Computed values

Nb2 Rh9 Zn1 in P4/mmm / r2SCAN meta-GGA / energy of formation -0.44 eV/atom
Mg2Co3O8 in P-1 / r2SCAN+U / electron density of states mass 9.0 m_e / effective density of conduction states at 300 K 6.8e+20 per cm³ / distance to the next conduction band of its spin 0.06 eV / hole mass 9.6 m_e / hole density of states mass 15 m_e / effective density of valence states at 300 K 1.4e+21 per cm³
Be3 Te4 Zn1 in P4̄3m / GW (G₀W₀@r2SCAN) / calculated band gap 3.16 eV
Cs2 S5 Th2 in Cmce / r2SCAN+rVV10 / mean electron mass 0.77 m_e
Sc3Zn4In2 in C2/m / r2SCAN meta-GGA / elastic constant (C46) -3.9 GPa
LaRhGa2 in Cmcm / r2SCAN meta-GGA / density 7.88 g/cm³
Ca2 Co1 Fe3 O12 Sr2 in Pm / r2SCAN+U / field gradient Vzz (Co) 13.4 ×10²¹ V/m² / field gradient's asymmetry (Co) 0.15 / quadrupole coupling size (Co) 136 MHz / highest NQR line (Co) 29.2 MHz
BaCuSb in P-6m2 / r2SCAN+rVV10 / energy of formation -0.83 eV/atom
Bi1 Cl6 In1 Na2 in R3 / r2SCAN+rVV10 / mean Bader charge (Na) 0.88 e / mean Bader charge (Bi) 1.75 e / mean Bader charge (In) 0.82 e / mean Bader charge (Cl) -0.72 e
Ba1 F2 in P6̄2m / r2SCAN meta-GGA / mean electron mass 0.63 m_e
Ba1 O3 Sn2 in Pnn2 / r2SCAN meta-GGA / calculated least direct gap with spin-orbit coupling 1.61 eV
VPd6Pt2 in Fmmm / r2SCAN meta-GGA / reflectance (450 nm) 73 % / reflectance (550 nm) 75 % / reflectance (633 nm) 76 % / reflectance (650 nm) 76 %